Calculated properties

At the DFT-HSE06 level, monoclinic BaGa2Mg2N4 (space group Cm) shows a magnetic moment per atom of 0.0 Bohr magnetons per atom.